Computed values

We ran r2SCAN+rVV10 on K2AgCl3F [Immm, orthorhombic] and found that its electrons per atom (filled shells, K 3p) is 6.0, its band centre from the Fermi level (filled shells, K 3p) is -12.24 eV, its electrons per atom (filled shells, Ag 4d) is 9.5, its band centre from the Fermi level (filled shells, Ag 4d) is -3.26 eV, its electrons per atom (filled shells, Cl 3p) is 5.6 and its band centre from the Fermi level (filled shells, Cl 3p) is -2.19 eV. When Ba2Mg4AuGe3 [P-4m2, tetragonal] is calculated with r²SCAN, the electrons per atom (filled shells, Ge 4p) is 4.3 and the band centre from the Fermi level (filled shells, Ge 4p) is -1.73 eV.